Formula; Symmetry; Case; Functional; Remark; Distance from the Cd atom to its nearest neighbour, As (charge 0) [Å]; Displacement of the Cd atom from the lattice site (charge 0) [Å]
ordered AlSb₀.₅As₀.₅; P-4m2; cadmium-for-aluminum substitution, ordered alloy; r²SCAN+rVV10; this charge state isn't settled; 2.61; 0.13